{"formula": "LaNiAgSi2", "sg": "P4/nmm", "case": "neutral Ni vacancy, 30-atom cell", "xc": "DFT-r2SCAN", "mean density of states in a window of roughly ±0.4 eV centred on E_F [states/eV per atom]": 0.391}
{"formula": "dinickel germanide (Ni2Ge)", "sg": "No. 189", "xc": "DFT-PBEsol", "volume [A^3/atom]": 11.5}